Computed values

* Al2Be2Si2P3N3 (space group P1, no. 1): DFT-PBEsol K0 139 GPa
* LaSn3P4 (space group Pm-3m): DFT-PBEsol K0 75 GPa